Simulation summary

- Ge(100)-(2×1), with one SH and one H on each dimer, and every SH on the same side of the row, band of the S-H stretch of weakly hydrogen-bonded SH bonded to Ge (mixed with the S-H stretch of SH bonded to Ge; one mode per cell) at the reacting site before the step S-H* + Hf(NMe2)4 → S-Hf(NMe2)3* + HNMe2, 1.3 nm² cell: r2SCAN+rVV10 harmonic vibrational wavenumber ν̃ 2622 1/cm, ν̃_harm with H replaced by ²H 1883 1/cm
- Al3Ti (I4/mmm, #139), self-supporting film (orientation (112), thickness 1.37 nm), D022 structure, 6 atomic layers, 300 K, current along [1-10]: RPBE on rescaled r2SCAN geometries (remark: not checked against measurements; functionals differ widely on its moments) ballistic conductance normalised to width 6.46 G₀/nm, ballistic conductance per unit area 0.360 ×10¹⁵ S/m², ballistic conductance per unit area normalised by its bulk value 0.753, CRTA conductivity divided by the bulk value at identical τ 0.362
- amorphous Ga-Zn oxide (Ga:Zn = 1:1), Zn atom (neighbours O at 1.91, 1.98, 2.00 and 2.04 Å; nearest metal Ga at 3.11 Å; 2.27 Å from the defect) at interstitial H (charge +1; as a hydroxyl; nearest metals Zn at 2.3 Å, Ga at 2.3 Å, Zn at 2.4 Å, Ga at 2.6 Å and Ga at 2.6 Å): HSE06 ΔSCF on r2SCAN geometries (remark: not checked against measurements; a learned potential made the glass; without the cell's charged background, about 0.2 eV higher per unit of positive charge) Zn 2p binding energy relative to the average for zinc in the defect-free film 0.12 eV
- Ni(CO)4(ads) on NiSi2(111) (Si-term., 2.6 N(CH3)2/nm² preadsorbed), 1.15 nm² cell: optB88-vdW//rev-vdW-DF2 (remark: the same calculation in rev-vdW-DF2 missed its lab check on clean surfaces; an adsorbed state may be short-lived) adsorption energy, with more negative values meaning stronger binding -0.78 eV, change in adsorption energy relative to the clean surface (positive = weaker binding) -0.28 eV
- amorphous In-Ga-Zn oxide (In:Ga:Zn = 2:3:1), In atom (neighbours O at 2.04, 2.07, 2.10 and 2.41 Å; nearest metal Zn at 2.93 Å; 1.41 Å from the defect) at an O vacancy (charge +1; the missing O was bonded to 1 In and 2 Ga; nearest metals In at 1.4 Å, Ga at 2.0 Å, Ga at 2.4 Å, In at 3.3 Å and Zn at 3.5 Å): HSE06 on r2SCAN geometries (remark: not checked against measurements; a learned potential made the glass; this method's Ga and In couplings were 30 to 70% too small in two measured radicals; the isotropic part lacks core polarization; this form is never the stable one in HSE06) ¹¹⁵In Fermi contact hyperfine coupling 1332 MHz, ¹¹⁵In hyperfine coupling tensor principal component (smallest in magnitude) 1267 MHz, A_mid(¹¹⁵In) (hyperfine principal value of intermediate magnitude) 1269 MHz, ¹¹⁵In hyperfine coupling tensor principal component (largest in magnitude) 1460 MHz
- gaseous TiOF, name: fluorooxotitanium: binary-encounter-Bethe (BEB) theory on G0W0 levels//ωB97X-D3(BJ) (remark: not checked against measurements) Maxwellian EII rate coefficient at kT_e = 2 eV 1.8e-16 m³/s, Maxwellian EII rate coefficient at kT_e = 3 eV 1.4e-15 m³/s, Maxwellian EII rate coefficient at kT_e = 5 eV 9e-15 m³/s, Maxwellian EII rate coefficient at kT_e = 10 eV 4.6e-14 m³/s
- N2O on CO/Ir(111) at a precoverage of 7.8 CO/nm², 1.03 nm² cell: optB88-vdW//rev-vdW-DF2 (remark: the same calculation in rev-vdW-DF2 missed its lab check on clean surfaces; the layer rearranges into a higher form than its reference, and a lower one may exist) adsorption energy, with more negative values meaning stronger binding -0.21 eV, change in adsorption energy relative to the clean surface (positive = weaker binding) 0.38 eV
- gaseous TiCp2Cl2, name: dichlorobis(cyclopentadienyl)titanium: binary-encounter-Bethe (BEB) theory on G0W0 levels//ωB97X-D3(BJ) (remark: not checked against measurements) maximum total EI cross section 35.1 Å², energy of the electron-impact ionisation cross-section maximum 70 eV
- monoclinic ZrO2, Nb_Zr–Ga_Zr complex, charge 0: r2SCAN meta-GGA (remark: such values missed their lab check) initial-state O 1s ΔBE referenced to the defect-free host (1 atom, distance to defect center 3.0 Å, algebraic minimum over 2 nonequivalent sites at that distance) -0.11 eV, initial-state ΔE_B(O 1s) w.r.t. perfect crystal (one atom at r = 3.0 Å from defect center, higher-valued of 2 site types at this r) 0.36 eV, initial-state O 1s ΔBE referenced to the defect-free host (1 atom, distance to defect center 3.2 Å, algebraic minimum over 2 nonequivalent sites at that distance) -0.15 eV, initial-state ΔE_B(O 1s) w.r.t. perfect crystal (one atom at r = 3.2 Å from defect center, higher-valued of 2 site types at this r) 0.13 eV, initial-state O 1s ΔBE referenced to the defect-free host (1 atom, distance to defect center 3.8 Å, algebraic minimum over 2 nonequivalent sites at that distance) -0.17 eV, initial-state ΔE_B(O 1s) w.r.t. perfect crystal (one atom at r = 3.8 Å from defect center, higher-valued of 2 site types at this r) 0.23 eV
- 3C-GaP, Cu_Ga, charge 0, spin 1, about C3v symmetry, nucleus: Ga with 4 P at 2.34 to 2.37 Å, 3.8 Å from the atom with the most spin, mean of 3 alike: HSE06 hybrid DFT (remark: sensitive to the k-mesh) Voronoi spin population of the atom 0.011 electrons, s-projected spin magnetization within the atom's PAW sphere 0.001 electrons, net p-electron spin within the atom's projector augmented-wave sphere 0.012 electrons, d-projected spin magnetization within the atom's PAW sphere 0.003 electrons
- W on Ga's site with added H near the interface of amorphous SiO2 on amorphous InGaZnO4 (model 2), 1.8 Å into the amorphous InGaZnO4 from interface 1: HSE06 hybrid DFT (remark: one site in one model; the passivant doesn't stay bonded at the defect) spin-only total magnetic moment of the supercell, charge state +2 0.00 Bohr magnetons
- splitting of the Si–Si linkage of SiH3-SiH3 (a cluster representing silicon) by HF dissolved in water, 4 further explicit waters, etchant at 1 mol/L, associative path: LC-ωPBE-D3(BJ)/SMD//B3LYP-D4 (remark: this method missed its lab check; a structure keeps a stray imaginary mode) free energy of activation ΔG_act (25 °C, max. rise from reactants or any prior minimum) 113.3 kJ mol⁻¹, base-10 logarithm of the per-bond Eyring rate in s⁻¹ at 25 °C and an etchant concentration of 1 mol L⁻¹ -7.1
- adlayer of AlCl on Al/Cu-terminated θ-CuAl2(101), 1.41 nm² cell: rev-vdW-DF2 (remark: lies above a mixture of thinner and denser layers in rev-vdW-DF2) eΦ at an adsorbate coverage of 2.8 per nm² 5.24 eV, mean Bader partial charge summed over each adsorbate, at 2.8 adsorbates per square nanometer 0.24 e
- the reaction CH3CH2I* → CH2CH2I* + H* on Ru(0001) precovered with 2.9 CH2CHCH2 per nm², 1.02 nm² cell: harmonic transition-state theory on optB88-vdW//rev-vdW-DF2 (remark: the same calculation in rev-vdW-DF2 missed its lab check on clean surfaces' barriers; an adsorbed state may be short-lived) log10 of the reverse rate coefficient in s⁻¹ per surface site at 300 °C, for unit coverages of the reacting species 9.6
- wurtzite GaN (P63mc), Li on Ga's site next to Mg on Ga's site, net spin 2 μB at charge +1 and 1 μB at charge 0: HISS (remark: the same atoms are lower as another defect) generalized coordinate change ΔQ, charge states +1/0 2.30 amu^½ Å, largest single-atom relaxation between charge states +1 and 0 0.14 angstrom
- phosphosilicate glass with one P to eight Si (modelled as Si32P4O74), reaction P-O + CH3OH → P-OCH3 + H-O of one molecule with one P-O bond, at one 1.58 Å bond picked as typical, with the attacked P bonded to 4 O, and the leaving O to 2 P at an angle of 132° to the bond: rev-vdW-DF2 on r2SCAN+rVV10 geometries (remark: not checked against measurements; the glass is a bond-switching model) pre-reactive complex energy relative to the separated reactants (free molecule and empty glass) -0.15 eV
- free-standing 2H-MoSe2 monolayer with an adsorbed I atom: rev-vdW-DF2 (remark: not checked against measurements) formation energy for q = 0 with μ_I = E(bulk I) 0.75 eV
- amorphous MgAl2O4 network, reaction Al-O + HF → Al-F + H-O of one molecule with one Al-O bond, at one 1.77 Å bond picked as typical, with the attacked Al bonded to 4 O, and the leaving O to 1 Al and 3 Mg at angles of 104°, 115° and 128° to the bond: r2SCAN+rVV10 (remark: this method missed its lab check on reaction energies; a learned potential made the glass; other bonds change too; the search is unsure in glasses with a metal; the molecule falls apart with no barrier; the attacked bond doesn't fully break) ΔG_rxn (25 °C, each gas at 1 bar) 0.05 eV, ΔG_rxn (400 °C, each gas at 1 bar) 0.64 eV, ΔG_rxn (900 °C, each gas at 1 bar) 1.40 eV
- clean Si(001)-(2×1) with its surface layer replaced by As, neutral S atom on Si's site, 2.36 nm² cell: HSE06-D3(BJ)//r2SCAN+rVV10 (remark: r2SCAN+rVV10 missed its lab check; includes a rearrangement of the surface; may include the trapping of the dopant's carrier) energy of the atom in the second layer relative to the ninth layer -0.60 eV, E(layer 3, between dimer rows) − E(layer 9) -0.16 eV, segregation energy from the ninth to the third atomic layer (under a dimer row), negative if favourable -0.30 eV
- non-crystalline InGaZnO4 carrying 6.9 OH per nm² of surface, N atom (in C8H20N2OTa; bonded to 2 C and Ta) of the adsorbed product of the step O-Ta(NtBu)(NEt2)2* + H2O → O-Ta(NtBu)(NEt2)(OH)* + HNEt2 (earlier: Ta(NtBu)(NEt2)3 binds at O-H and loses NEt2 as HNEt2), coverage 0.86 per nm²: r2SCAN ΔSCF on r2SCAN+rVV10 geometries (remark: its lab check passed, but had no case like this; one small patch, and a learned potential made the glass; the surface is metastable, as it has a lower form; the product may have lower forms) N 1s core ionization energy (relative to the vacuum level of the surface with no adsorbate, calibrated using one experimental peak) 402.00 eV
- H-terminated Si(100)-(2×1) (one H per dimer atom), N atom (bonded to 2 H, and to Si of the surface) of intact adsorbed NH2, coverage 0.85 per nm²: r2SCAN on r2SCAN+rVV10 geometries (remark: at best metastable, as a reacted form is lower; a bond of the surface opens) net Bader charge of the nitrogen atom in the ground state -1.60 e, final-state Bader charge of N, including the core-hole charge -1.51 e, extra electrons in the adsorbate's Bader volumes with the core hole relative to the ground state (overestimate of charge transfer) 0.25
- bare β-Mo2N(001), recoil ejection of N from the surface, kick along the outward normal to the N atom, which has 5 N-Mo bonds to the surface and is outermost, 1.44 nm² cell at 0 K, one trajectory after a recoil of 8.748 eV: r2SCAN molecular dynamics peak restoring force on N 4.99 eV/Å, upward displacement of the N atom at maximum force 1.42 angstrom, polar emission angle as the N comes clear of the surface 0 °, in-plane kinetic energy of N on leaving the surface 0.00 eV, slab kinetic energy as the N atom clears the surface 0.21 eV, max. displacement in the slab as the N gets clear 0.16 angstrom
- GaSb (F-43m, #216), under a constant hydrostatic pressure of 4 GPa, in tension along [100], other stresses relaxed, stress and strain counted from the hydrostatic state: r2SCAN meta-GGA minimum phonon frequency over q-points commensurate with a small supercell at a tensile strain of 25% (excluding acoustic modes at Γ, imaginary given as negative) 0.49 THz
- surface-fluorinated monoclinic HfO2(001) bearing 7.6 bridging fluorine atoms per square nanometer, surface Hf atom (bonded to 5 O and 2 F, and to F of the adsorbate; 1.5 Å below the adsorbate-free surface's top heavy atom) beside intact adsorbed MoF6, coverage 0.95 per nm²: r2SCAN ΔSCF on r2SCAN+rVV10 geometries (remark: its lab check passed, but had no case like this; one of several forms of this termination; the surface is metastable, as it has a lower form; partly dissociated, with a bond stretched by over 18%; its calibration, in a metal, may not carry over; at best metastable, as a reacted form is lower; less sure for a transition metal in a compound) Hf 4f7/2 core ionization energy (relative to the vacuum level of the surface with no adsorbate, calibrated using one experimental peak) 23.26 eV
- the reaction AlClF* → AlCl* + F* on Al/Ru-terminated RuAl(110): harmonic transition-state theory on r2SCAN+rVV10//rev-vdW-DF2 (remark: the same calculation in rev-vdW-DF2 missed its lab check on barriers; the slab's lower magnetic state isn't used) log10 k_fwd (s⁻¹) at 200 °C 6.4, log10 k_fwd (s⁻¹) at 300 °C 7.5, log10 k_fwd (s⁻¹) at 400 °C 8.3, log10 of the reverse rate coefficient in s⁻¹ per surface site at 300 °C, for unit coverages of the reacting species 12.9
- one Sc atom on free-standing monolayer 1H-MoTe2 with O in place of one Te of the upper face: HSE06+rVV10 on r2SCAN+rVV10 geometries (remark: the same calculation in r2SCAN+rVV10 missed its lab check; at its deepest site the atom has taken the place of one Mo, which it pushed off) −ΔE_ads at the most stable site, relative to the free atom 5.20 eV, lowest-energy-site energy with respect to an adatom on the pristine monolayer -3.62 eV
- Hf substituted at the Pd position in non-crystalline Pd80Si20, mean over sites: RPBE on r2SCAN geometries (remark: the same calculation in r2SCAN missed its lab check; a learned potential made the glass; some hops differ from the host atom's; sites were chosen for an easy hop of the host's atom) Q − Q_self for the vacancy hop, with Pd as the self-diffusing atom (barrier difference less binding) 0.12 eV
- SiO2/4H-SiC (polar faces), C atom (bonded to 1 C at 1.57 Å and 3 Si at 1.92 to 1.94 Å; 1.7 Å from the defect's centre; 5.9 Å into the 4H-SiC from the interface at the C face (000-1) of 4H-SiC) at a Si vacancy (charge +1; spin moment 1 μB; 6.4 Å into the 4H-SiC from the interface at the C face (000-1) of 4H-SiC) in a stack: r2SCAN ΔSCF on HSE06 geometries (remark: atoms' shifts narrowly missed their lab check; one small model of the interface; the mean of any spin-split line; atoms move off their sites) C 1s chemical shift relative to the same atom in the absence of the defect 1.10 eV
- pristine (010) facet of Pnma NiSi (smallest lattice constant b), N atom (bonded to 2 C and Si, and to Si of the surface) of intact adsorbed SiH3(NEt2), coverage 0.89 per nm²: r2SCAN ΔSCF on r2SCAN+rVV10 geometries (remark: its lab check passed, but had no case like this; the thin slab distorts; the surface is metastable, as it has a lower form) N 1s BE (vs. E_F, one-point calibration to experiment) 399.85 eV
- Fe at the fcc Cu Σ5 (310)[001] symmetric tilt GB, substituting for Cu 1.6 Å from the boundary plane, one solute atom per 0.81 nm²: r2SCAN meta-GGA (remark: this method missed its lab check) solute binding energy relative to a substitutional site in bulk Cu, negative if bound -0.04 eV
- HfZrO4 (P21), Rh on Hf's site, an ordered alloy, with the pure elements as reservoirs: rev-vdW-DF2 with HSE06 band edges (remark: not checked against measurements) defect formation energy E^f for a mid-gap Fermi level 9.07 eV, lowest-formation-energy charge state at midgap -1 e
- amorphous indium gallium zinc oxide with an atomic ratio of In:Ga:Zn = 1:4:1, Ga atom (neighbours O at 1.84, 1.85 and 1.99 Å; H at 1.56 Å; nearest metal Ga at 2.99 Å; 1.56 Å from the defect) at an O vacancy holding two H (charge 0; as two H on metals; the missing O was bonded to 2 Ga and 1 Zn; nearest metals Ga at 1.8 Å, Ga at 2.4 Å, Zn at 2.6 Å, Ga at 3.0 Å and Ga at 3.6 Å): r2SCAN ΔSCF (remark: not checked against measurements; a learned potential made the glass; includes a lasting rearrangement of the glass) Ga 2p binding energy relative to the average for gallium in the defect-free film -0.33 eV